Simulation summary

Formula, Case, Theory, Remark, Result
substitutional As at the Ir site 0.3 Å below the Al/Ir-terminated IrAl(110) surface, As shifts off the site during geometry optimization, r2SCAN+rVV10 on rescaled rev-vdW-DF2 geometries, the same calculation in rev-vdW-DF2 missed its lab check on pure metals, "reaction energy of As-for-Ir substitution by AsH3 gas, with 3/2 H2(g) and solid Ir as by-products 0.30 eV; ΔE_seg (this site minus the equivalent site at 4.4 Å depth) -3.08 eV"
S substituting for one Mo atom 2.3 Å beneath the stepped Mo(321) surface, -, BEEF-vdW on rescaled rev-vdW-DF2 geometries, the same calculation in rev-vdW-DF2 missed its lab check on pure metals, formation energy of substitutional S on the Mo site relative to H2S(g) − H2(g) and Mo(s) 1.16 eV; ΔE_seg (this site minus the equivalent site at 4.0 Å depth) -0.33 eV